Compound & Case & Method & Zr–N(leaving group) distance [Å] & abs(ν_imag) [cm⁻¹] \\
\hline
second transition state in the aqueous cleavage of the Zr-N bond of ZrF3-NH2 (a cluster model of the oxidised surface of a nitride of Zr) by HF with H3O⁺ & 3 further explicit waters, etchant at 1 mol/L, its parts already together, a path on which the metal first binds the new group; at this point: Zr-N breaks and H transfer & B3LYP-D4/C-PCM & 3.031 & 166 \\